Computed values

optB86b-vdW on r2SCAN geometries gives Geᵢ diffusion in niobium diboride [P6/mmm] (remark: not checked against measurements) a relative energy of the true interstitial configuration, referenced to the most stable configuration with the atom on a host site of 3.14 eV.